First-principles data

Calculations on orthorhombic MnIr<sub>2</sub> (Cmmm, No. 65) with r²SCAN yield a net magnetic moment of 0.92 μB per atom.
Calculations on cubic TaCo<sub>2</sub>In (Fm-3m, No. 225) with PBEsol yield a net magnetic moment of 0.49 μB per atom.